DFT results

Task: estimate the DFT (PBEsol) result for AsCaNNi in P4/nmm, No. 129 (remark: without LO-TO splitting).
Answer: highest-frequency Γ mode without LO–TO splitting 780 1/cm

Q: What does EAM (force field) give for PdPt4Ti5 in P4/mmm, No. 123 (remark: without LO-TO splitting)?
A: The highest-frequency Γ mode without LO–TO splitting is 244 1/cm.

Task: estimate the PET-OMat-S (machine-learned potential) result for CoTa8 in I4/mmm, No. 139 (remark: without LO-TO splitting).
Answer: highest-frequency Γ mode without LO–TO splitting 167 1/cm

Q: What does DFT (PBEsol) give for Pt2Ru5 in Immm, No. 71 (remark: without LO-TO splitting)?
A: The highest-frequency Γ mode without LO–TO splitting is 220 1/cm.

Task: estimate the PET-OMat-S (machine-learned potential) result for Co6Ga5Ge in Cmmm, No. 65 (remark: without LO-TO splitting).
Answer: highest-frequency Γ mode without LO–TO splitting 255 1/cm

Task: estimate the PET-OMat-S+D3(BJ) (machine-learned potential) result for CaCu2GeS4 in I-42m, No. 121 (remark: without LO-TO splitting).
Answer: highest-frequency Γ mode without LO–TO splitting 398 1/cm

Q: What does SOGGA give for RbMgAgTe2 in I-4m2 (remark: without LO-TO splitting)?
A: The highest-frequency Γ mode without LO–TO splitting is 259 1/cm.

Task: estimate the DFT (PBEsol) result for MgMnSi in P4/nmm, No. 129 (remark: without LO-TO splitting).
Answer: highest-frequency Γ mode without LO–TO splitting 381 1/cm

Q: What does PET-OMat-S (machine-learned potential) give for Al4CoGe2Sc2 in I4/mmm, No. 139 (remark: without LO-TO splitting)?
A: The highest-frequency Γ mode without LO–TO splitting is 368 1/cm.

Q: What does DFT (PBEsol) give for SrPdAgAs2 in P4/nmm (remark: without LO-TO splitting)?
A: The highest-frequency Γ mode without LO–TO splitting is 219 1/cm.

Task: estimate the PET-OMat-S (machine-learned potential) result for Fe2Mn5 in C2/c, No. 15 (remark: without LO-TO splitting).
Answer: highest-frequency Γ mode without LO–TO splitting 289 1/cm

Task: estimate the DFT (PBEsol) result for Pd3NiZn2 in Cmmm (remark: without LO-TO splitting).
Answer: highest-frequency Γ mode without LO–TO splitting 235 1/cm

Task: estimate the PET-OMAD-S (machine-learned potential) result for In4PdPt2 in R-3m, No. 166 (remark: without LO-TO splitting).
Answer: highest-frequency Γ mode without LO–TO splitting 178 1/cm

Task: estimate the rVV10 result for IrNi3Se8 in P-3m1 (remark: without LO-TO splitting).
Answer: highest-frequency Γ mode without LO–TO splitting 251 1/cm

Q: What does DFT (PBEsol) give for CaGa5Sc4 in P4/mmm, No. 123 (remark: without LO-TO splitting)?
A: The highest-frequency Γ mode without LO–TO splitting is 242 1/cm.

Task: estimate the SevenNet-l3i5 (machine-learned potential) result for Ti3Ni5 in P4/mmm (remark: without LO-TO splitting).
Answer: highest-frequency Γ mode without LO–TO splitting 291 1/cm

Task: estimate the DFT (PBEsol) result for Fe4Mn3 in I4/mmm, No. 139 (remark: without LO-TO splitting).
Answer: highest-frequency Γ mode without LO–TO splitting 305 1/cm

Q: What does DFT (PBEsol) give for GeLaMg2Sn in I4mm, No. 107 (remark: without LO-TO splitting)?
A: The highest-frequency Γ mode without LO–TO splitting is 276 1/cm.

Task: estimate the AM05 result for La2Sr in I4/mmm, No. 139 (remark: without LO-TO splitting).
Answer: highest-frequency Γ mode without LO–TO splitting 111 1/cm

Task: estimate the PET-OMAD-S (machine-learned potential) result for Ag2AuLa6 in P-3m1, No. 164 (remark: without LO-TO splitting).
Answer: highest-frequency Γ mode without LO–TO splitting 101 1/cm

Task: estimate the SevenNet-l3i5 (machine-learned potential) result for HgSSe2Zn2 in I-4m2, No. 119 (remark: without LO-TO splitting).
Answer: highest-frequency Γ mode without LO–TO splitting 259 1/cm

Q: What does MEAM (force field) give for Co3FeNi3 in R3m, No. 160 (remark: without LO-TO splitting)?
A: The highest-frequency Γ mode without LO–TO splitting is 296 1/cm.

Q: What does PET-OMAD-S (machine-learned potential) give for TiV2 in P6_3/mmc, No. 194 (remark: without LO-TO splitting)?
A: The highest-frequency Γ mode without LO–TO splitting is 341 1/cm.

Q: What does DFT (PBEsol) give for MgRhZnZr in F-43m, No. 216 (remark: without LO-TO splitting)?
A: The highest-frequency Γ mode without LO–TO splitting is 275 1/cm.

Task: estimate the PET-OMat-S (machine-learned potential) result for InRh8 in I4/mmm, No. 139 (remark: without LO-TO splitting).
Answer: highest-frequency Γ mode without LO–TO splitting 204 1/cm

Q: What does DFT (PBEsol) give for Ba2PdSn6 in P-3m1, No. 164 (remark: without LO-TO splitting)?
A: The highest-frequency Γ mode without LO–TO splitting is 155 1/cm.

Task: estimate the DFT (PBEsol) result for Cu2GaTi3 in P4/mmm, No. 123 (remark: without LO-TO splitting).
Answer: highest-frequency Γ mode without LO–TO splitting 262 1/cm

Q: What does MACE-MPA-0 (machine-learned potential) give for Cu2RuY4Zn in R-3m, No. 166 (remark: without LO-TO splitting)?
A: The highest-frequency Γ mode without LO–TO splitting is 148 1/cm.

Task: estimate the MACE-MPA-0 (machine-learned potential) result for MgPt2Si2 in C2/m (remark: without LO-TO splitting).
Answer: highest-frequency Γ mode without LO–TO splitting 391 1/cm

Task: estimate the DFT (PBEsol) result for AgCu4Ni in P-3m1, No. 164 (remark: without LO-TO splitting).
Answer: highest-frequency Γ mode without LO–TO splitting 281 1/cm

Q: What does PET-OMAD-S (machine-learned potential) give for MgSn5Te6 in C2/m, No. 12 (remark: without LO-TO splitting)?
A: The highest-frequency Γ mode without LO–TO splitting is 173 1/cm.

Task: estimate the PET-MAD-S 1.6 (machine-learned potential) result for PtAuSn4 in P4/mmm (remark: without LO-TO splitting).
Answer: highest-frequency Γ mode without LO–TO splitting 149 1/cm